Calculated properties

double perovskite RuLa2LiO6, -0.75% (010) biaxial strain
functional: PET-OMat-S (machine-learned potential)
energy relative to the unstrained cell: 0.748 meV/atom
mean in-plane stress, positive in tension: -1.272 GPa

K2NaCl3 (potassium sodium chloride) [P-3m1, no. 164], -2.4% (0001) biaxial strain
functional: SevenNet-l3i5 (machine-learned potential)
energy relative to the unstrained cell: 3.328 meV/atom
mean in-plane stress, positive in tension: -0.790 GPa

Mg2Cd2HgS5 (magnesium cadmium mercury sulfide) [R3m, no. 160], uniaxial [0001] strain of -2.25%
functional: GGA-PBEsol
energy relative to the unstrained cell: 2.540 meV/atom
uniaxial stress, positive in tension: -1.449 GPa

Al4SbAs3 [P-43m, no. 215], uniaxial [001] strain of -1.5%
functional: GFN1-xTB (tight binding)
energy relative to the unstrained cell: 0.652 meV/atom
uniaxial stress, positive in tension: -0.597 GPa

GaIn2P2As [Imm2, no. 44], +1.5% biaxial strain parallel to (001), zero out-of-plane strain
functional: GGA-PBE
energy relative to the unstrained cell: 4.446 meV/atom
mean in-plane stress, positive in tension: 1.851 GPa

YLaCl6 (yttrium lanthanum chloride) [P-6, no. 174], +3% biaxial strain parallel to (0001), zero out-of-plane strain
functional: GGA-PBEsol
energy relative to the unstrained cell: 7.001 meV/atom
mean in-plane stress, positive in tension: 1.901 GPa

Hf2TaNi2Si3 (hafnium tantalum nickel silicide) [Cm, no. 8], -1.6% (001) biaxial strain
functional: SevenNet-0 (machine-learned potential)
energy relative to the unstrained cell: 5.932 meV/atom
mean in-plane stress, positive in tension: -4.026 GPa

IrPt2NiSi4 (iridium platinum nickel silicide) [Pm, no. 6], +3% biaxial strain parallel to (100), zero out-of-plane strain
functional: PET-OMat-S (machine-learned potential)
energy relative to the unstrained cell: 29.86 meV/atom
mean in-plane stress, positive in tension: 10.16 GPa

Nb2AsP [Imm2], +1% uniaxial strain along [100]
functional: MACE-MPA-0 (machine-learned potential)
energy relative to the unstrained cell: 1.333 meV/atom
uniaxial stress, positive in tension: 2.560 GPa

GeSc2Se2Te2 [I-4m2, no. 119], -0.75% (001) biaxial strain
functional: MACE-MPA-0 (machine-learned potential)
energy relative to the unstrained cell: 1.304 meV/atom
mean in-plane stress, positive in tension: -1.061 GPa

SnSiGe2 [P3m1, no. 156], uniaxial [1-100] strain of +2.4%
functional: GFN1-xTB (tight binding)
energy relative to the unstrained cell: 2.421 meV/atom
uniaxial stress, positive in tension: 1.444 GPa

Föppl-structure LiO, -0.75% (0001) biaxial strain
functional: GGA-PBEsol
energy relative to the unstrained cell: 0.919 meV/atom
mean in-plane stress, positive in tension: -1.772 GPa